Simulation summary

Task: estimate the r2SCAN result for a Zn atom (bonded to 4 O; 3.21 Å from the defect) at an O vacancy holding one H (charge -1; as H on metal; the missing O was bonded to 2 In, 1 Ga and 1 Zn; nearest metals Ga at 1.8 Å, In at 2.1 Å, In at 2.2 Å, Zn at 2.2 Å and In at 3.5 Å) in amorphous 5:1:3 indium-gallium-zinc oxide (remark: such values missed their lab check; a learned potential made the glass; it may ionize in a larger cell; metals trap two of the electrons, and in HSE06 such forms are almost never as stable as charge +1; the sign means little, as η is near 1).
Answer: ⁶⁷Zn quadrupolar coupling constant C_Q 19.6 MHz and asymmetry parameter of the nuclear quadrupole interaction 0.98